Computed values

Within RPBE, Pt5/Mo(110) (no reaction with the surface) (remark: the same calculation in r2SCAN+rVV10 missed its lab check) is found to have an energy of the heaped or upright form less the flat-lying form of 2.21 eV.
Within HSE06+D3(BJ)//r2SCAN+rVV10, Co_4 supported on non-terminated Si(100) with a p(2×2) buckled-dimer structure (no reaction with the surface) (remark: the same calculation in r2SCAN+rVV10 missed its lab check; an atom lies within the surface; may include a change of the surface itself; rests on an intact structure that is metastable against reacting with the surface; the program warned about an electronic state; its magnetic state differs between methods; the flat form isn't level) is found to have an energy of the heaped or upright form less the flat-lying form of 0.50 eV.
an adsorbed platinum cluster of 2 atoms on clean TiN(100) (no reaction with the surface) was studied in r2SCAN+rVV10 (remark: this method missed its lab check), where its energy of the heaped or upright form less the flat-lying form equals 0.76 eV.
an adsorbed silver cluster of 2 atoms on graphene (no reaction with the surface) was studied in DFT (PBEsol) (remark: the same calculation in r2SCAN+rVV10 missed its lab check), where its energy of the heaped or upright form less the flat-lying form equals -0.24 eV.